Compound  Space group  Case  Functional  Remark  Result
SrCuGe  P63/mmc  (11-20) surface, 6.2 Å film  LDA  doubtful: it includes the strain energy of another functional's geometry  surface energy 1.20 J/m²
Al1 N1 Ti1  I-4m2  neutral point defect $\mathrm{V_{Al}}$, 30-atom simulation cell  PBEsol  doubtful: the average over energy may be far from the value at the Fermi level itself, and can even change the other way  density of states within about 0.4 eV of the Fermi level 0.604 states/eV per atom
Cs1 F6 Re1  R-3  point defect $\mathrm{Br_{F}}$, on 1 of 18 sublattice sites  PBEsol  -  lattice constant a 8.195 Å; lattice constant c 8.284 Å; mean distance from the doped site to its nearest neighbour 2.431 Å; change in volume per atom 7.467 %
Al1 Ni1 S2  I-42d  (110) face, thickness t = 7.3 Å  PBEsol  -  electron affinity 5.33 eV
Hf1 N4 Ta1 Zr2  P-6m2  neutral point defect $\mathrm{Zr_{Hf}}$, 32-atom simulation cell  HSE06  -  density of states within about 0.4 eV of the Fermi level 0.271 states/eV per atom
Pt2 Si1 Y1  Pnma  (100) face, thickness t = 7.3 Å  r²SCAN+SOC  -  surface energy 1.89 J/m²
Nb2 Ta1 Zr1  P4/mmm  -  TPSS  -  formation energy 0.05 eV per atom
As3 Ca2 Cu4 Ge1  C222  point defect $\mathrm{P_{As}}$ (4-fold site), on 1 of 9 sublattice sites  r²SCAN+SOC  -  density of states within about 0.4 eV of the Fermi level 0.276 states/eV per atom
Ag1 Au2 Zn1  P4/mmm  neutral point defect $\mathrm{N_{i}}$, 32-atom simulation cell  r²SCAN  -  density of states within about 0.4 eV of the Fermi level 0.230 states/eV per atom
As2 Nb5 P4 Ta1  Cm  neutral point defect $\mathrm{V_{As}}$ (site 2 of 2), 36-atom supercell, elemental reference states  PBEsol  -  formation energy 4.05 eV
In1 Pt1 Sr1  P31m  -  r²SCAN  -  density of states within about 0.4 eV of the Fermi level 0.474 states/eV per atom
ordered Ba$_{0.5}$Sr$_{0.5}$F  R-3m  (11-20) face, thickness t = 4.4 Å  PET-MAD-S 1.6 (machine-learned potential)  -  surface energy 0.39 J/m²